First-principles data

Compound; Symmetry; Case; Functional; Result
IrGe; Pnma; (011) face; RPBE; "adsorption energy of H by RPBE -0.36 eV; adsorption energy of CO by RPBE -1.21 eV; adsorption energy of H less that of CO by RPBE 0.85 eV"
InMo3Te3; P63/m; (10-10) surface; RPBE; "adsorption energy of H by RPBE 0.60 eV; adsorption energy of OH by RPBE -0.135 eV; adsorption energy of H less that of OH by RPBE 0.74 eV"
UIrSn; P-62m; (11-21) face; RPBE; "adsorption energy of H by RPBE -0.58 eV; adsorption energy of CO by RPBE -1.68 eV; adsorption energy of H less that of CO by RPBE 1.10 eV"
TaGeAs; P4/nmm; (001) face; RPBE; adsorption energy of H by RPBE 0.23 eV